Relaxed structures from a DFT study of the reaction C2H5* + H* → C2H6(g) (recombinative desorption) at two bonded surface atoms (In-C2H5 and P-H) on otherwise clean InP(111)A-2×2

They can include metastable forms and reference structures, such as a clean host or a free molecule. Learned potentials proposed many of the starting structures, and made any amorphous part.

A slab (C2H15In45P48), relaxed in r2SCAN+rVV10 with the first 33 atoms held:
110
Lattice="14.4172 0 0 7.2086 12.4857 0 0 0 30" pbc="T T F"
H 7.209 0 6
H 3.604 2.081 6
H 10.813 2.081 6
H 14.417 4.162 6
H 3.604 6.243 6
H 10.813 6.243 6
H 7.209 8.324 6
H 10.813 10.405 6
H 18.022 10.405 6
P 0 0 7.43
P 7.209 0 7.43
P 3.604 2.081 7.43
P 10.813 2.081 7.43
P 7.209 4.162 7.43
P 14.417 4.162 7.43
P 3.604 6.243 7.43
P 10.813 6.243 7.43
P 7.209 8.324 7.43
P 14.417 8.324 7.43
P 10.813 10.405 7.43
P 18.022 10.405 7.43
In 2.403 0 8.28
In 9.611 0 8.28
In 6.007 2.081 8.28
In 13.216 2.081 8.28
In 2.403 4.162 8.28
In 9.611 4.162 8.28
In 6.007 6.243 8.28
In 13.216 6.243 8.28
In 9.611 8.324 8.28
In 16.82 8.324 8.28
In 6.007 10.405 8.28
In 13.216 10.405 8.28
P 9.61 -0.001 10.8
P 5.97 2.033 10.833
P 13.185 2.133 10.835
P 9.67 4.163 10.835
P 16.819 4.163 10.799
P 13.189 6.203 10.831
P 5.981 6.292 10.836
P 9.613 8.324 10.799
P 16.879 8.328 10.835
P 5.979 10.354 10.834
P 13.184 10.452 10.837
P 9.669 12.484 10.836
In 1.19 2.061 11.627
In 8.391 2.101 11.618
In 4.826 4.166 11.638
In 8.402 6.226 11.635
In 15.609 6.265 11.626
In 8.399 10.421 11.633
In 15.603 10.386 11.635
In 19.246 12.484 11.625
In 12.033 8.325 11.65
In 12.02 4.174 11.802
In 4.807 8.323 11.814
In 12.015 12.484 11.815
P 1.206 2.089 14.184
P 8.396 2.071 14.174
P 4.802 4.162 14.19
P 15.63 6.245 14.18
P 8.424 6.253 14.189
P 11.983 8.288 14.201
P 8.42 10.383 14.192
P 15.613 10.415 14.193
P 19.211 12.481 14.185
P 12.031 4.187 14.327
P 4.808 8.322 14.34
P 12.008 12.481 14.339
In 10.791 2.08 15.018
In 7.225 4.172 15.023
In 14.397 8.322 15.005
In 7.215 12.476 14.99
In 7.244 0.005 15.14
In 3.584 2.12 15.128
In 14.474 4.173 15.12
In 3.584 6.203 15.135
In 7.255 8.311 15.143
In 10.802 10.35 15.134
In 17.993 10.436 15.12
In 10.766 6.244 15.214
P 10.849 2.234 17.586
P 7.18 4.17 17.583
P 14.405 8.32 17.606
P 7.248 12.416 17.605
P 7.475 0.036 17.724
P 3.418 2.347 17.712
P 14.788 4.218 17.701
P 17.845 6.007 17.721
P 10.666 6.512 17.746
P 7.504 8.294 17.73
P 10.677 10.133 17.723
P 17.876 10.667 17.71
In 5.886 1.971 17.808
In 13.354 2.195 17.806
In 13.098 6.07 17.82
In 5.893 6.373 17.808
In 16.972 8.338 17.789
In 5.903 10.196 17.797
In 13.138 10.557 17.797
In 9.841 12.474 17.785
H 10.398 0.974 18.053
In 9.607 4.335 18.55
C 9.281 4.167 20.708
H 7.327 5.129 20.709
H 8.901 3.162 20.909
H 8.665 6.245 20.967
H 10.246 4.258 21.214
C 8.306 5.237 21.19
H 8.135 5.181 22.27
